Calculated properties

Formula, System, Method, Remark, Result
the reaction SiIN(CH3)2* → SiN(CH3)2* + I* on Si-terminated hexagonal MoSi2(10-11), -, optB88-vdW//rev-vdW-DF2, the same calculation in rev-vdW-DF2 missed its lab check; the saddle has no imaginary mode on a rigid slab, activation barrier from the adsorbed reactant 0.43 eV
"wurtzite AlN alloyed with Ca and Si at 16.7% and 16.7% of the cation sites, respectively", "(0001) film at -3% biaxial strain, one quasi-random Al32Ca8Si8N48 cell, single domain", r2SCAN, the same calculation in r2SCAN+rVV10 missed its lab check; functionals disagree widely, "piezoelectric constant d33,f of a clamped film (along its normal) 0.40 pm/V"
low-density amorphous SiO2 network, "one HCl molecule, at one cell's lowest site, centred 3.22 Å from the nearest atom of the undisturbed glass, closest contact H to O 1.97 Å", r2SCAN on r2SCAN+rVV10 geometries, not checked against measurements; the glass is a bond-switching model, "solution energy (from the free gas, negative if bound) -0.23 eV"
gaseous Mo(allyl)(CO)2⁻, anion of: (allyl)dicarbonylmolybdenum, ωB97M-V//ωB97X-D3(BJ), -, ground-state spin multiplicity 1
hydroxylated m-ZrO2(-111) slab with 4.5 bridge-bonded OH per nm² of surface, "C atom (in C4H13N2OZr; bonded to 3 H and N; one of 4 alike) of the adsorbed product of the step O-Zr(NMe2)3* + H2O → O-Zr(NMe2)2(OH)* + HNMe2 (earlier: Zr(NMe2)4 binds at O-H and loses NMe2 as HNMe2), coverage 0.75 per nm²", r2SCAN ΔSCF on r2SCAN+rVV10 geometries, not checked against measurements; the product may have lower forms, core-level C 1s binding-energy shift (relative to C bonded to 3 H and N in gaseous Zr(NMe2)4) -0.90 eV; initial-state part of the C 1s shift (relative to C bonded to 3 H and N in gaseous Zr(NMe2)4) 0.22 eV; final-state (screening) part of the C 1s shift (relative to C bonded to 3 H and N in gaseous Zr(NMe2)4) -1.12 eV
"In-Ga-Zn oxide (amorphous, 1:1:2 metal atomic ratio)", "O atom (bonded to 2 In and 2 Zn; 3.19 Å from the defect) at an O vacancy holding one H (charge -1; as H on metal; the missing O was bonded to 2 In and 2 Zn; nearest metals In at 1.7 Å, Zn at 1.9 Å, Zn at 2.0 Å, Zn at 2.6 Å and Zn at 3.3 Å)", LAK on r2SCAN geometries, "such values missed their lab check; a learned potential made the glass; it may ionize in a larger cell; metals trap two of the electrons, and in HSE06 such forms are almost never as stable as charge +1; includes a lasting rearrangement of the glass", quadrupole coupling C_Q of ¹⁷O -1.92 MHz
amorphous-phase Si2N2O, "reaction Si-O + HF → Si-F + H-O of one molecule with one Si-O bond, at one 1.61 Å bond picked as typical, with the attacked Si bonded to 3 O and 1 N, and the leaving O to 2 Si at an angle of 122° to the bond, with the molecule beside it, before it reacts", r2SCAN+rVV10, a learned potential made the glass, distance from the attacked Si to the leaving O 1.61 Å; distance from the attacked Si to the molecule's F 3.00 Å; distance from the molecule's F to the transferred H 0.98 Å; distance from the leaving O to the transferred H 4.22 Å
MoO2(NH)Cl2(a) + H(a) → MoO2(NH)Cl(a) + HCl(a) step on a β-Mo2N(001) slab with both Mo and N in the terminating layer, -, harmonic transition-state theory on optB88-vdW//rev-vdW-DF2, "the same calculation in rev-vdW-DF2 missed its lab check on barriers; the program warned about an electronic state; only an estimate, as no saddle converged", "log10 of the backward rate constant in s⁻¹ (300 °C, per site at unit coverages) 2.5"
lone W adatom on a single pseudomorphic W layer supported on Ru(0001), -, transition-state theory on PBEsol with r2SCAN+rVV10's prefactor, not checked against measurements; the added element's arrangement is assumed, rate per path of hopping in the easiest direction (25 °C) 4.5e+07 s⁻¹; rate per path of hopping in the easiest direction (100 °C) 4e+08 s⁻¹; rate per path of hopping in the easiest direction (250 °C) 4.9e+09 s⁻¹; rate per path of hopping in the easiest direction (400 °C) 2e+10 s⁻¹
gas-phase dissociative ionization e⁻ + MoEtCl → MoEt + Cl⁺ + 2 e⁻, -, ωB97M-V//ωB97X-D3(BJ), not checked against measurements, thermochemical threshold energy at 0 K 17.48 eV
gaseous CuF(OH), name: fluoro(hydroxo)copper, ωB97M-V//ωB97X-D3(BJ), -, change in the anion's energy on relaxing from the neutral's geometry -0.12 eV
amorphous Al2O3 surface with an OH density of 7.2 nm⁻², "reaction Ru(tmm)(CO)3 → Ru(tmm)(CO)2* + CO (Ru(tmm)(CO)3 = tricarbonyl(trimethylenemethane)ruthenium) at a full inhibitor layer of aniline (bound by aniline + OH* → C6H6N* + H2O; 4.5 per nm²), 1.11 nm² cell", r2SCAN+rVV10, "not checked against measurements; a surface atom is drawn up, over an unknown barrier; from a constrained structure, not a true saddle; one patch of a glass that a learned potential made; the slab has a lower form", "transition-state energy (relative to the separated reactants) 6.09 eV; activation barrier (from the adsorbed state) 6.57 eV; shift of the transition-state energy by the inhibitor (inhibited less uninhibited surface, each at its best site) 5.31 eV"
Al(C2H5)Cl on the Al/Co-terminated (110) surface of CoAl, -, rev-vdW-DF2, this method missed its lab check, "formation energy (against Al(s), CH4(g), HCl(g) and H2(g)) -1.49 eV"
clean W(110), "reaction CH3O3S* + H2 → MeSO3H + H* at a full inhibitor layer of methanesulfonic acid (bound by MeSO3H → CH3SO3* + ½ H2; 6.1 per nm²), 1.48 nm² cell", rev-vdW-DF2//r2SCAN+rVV10, r2SCAN+rVV10 missed its lab check on layers' densities and losses, reaction energy (from the separated reactants to the adsorbed products) 0.62 eV; reaction energy (from the separated reactants to the separated products) 1.09 eV; desorption energy of the gaseous product 0.47 eV
w-CoO(0001) with a bridging OH density of 5.7 × 10¹⁴ cm⁻² (Co native oxide model), "aniline adsorbed, 1.40 nm² cell", HSE06-D3(BJ)//r2SCAN+rVV10, not checked against measurements; includes a rearrangement of the surface, molecular adsorption energy (negative if bound) -1.49 eV
beta-Ga2O3, "tin atom occupying a gallium lattice site, octahedral Ga site, charge +1, no free-carrier scattering, 1e20 defects/cm³", PBEsol (partly with r2SCAN force constants) + T-matrix and Boltzmann transport, the same calculation in r2SCAN missed its lab check on dopants that give free carriers; the longest shear waves are probably too slow, mean phonon-defect scattering rate from the mass change alone (1 THz) 0.050 ns⁻¹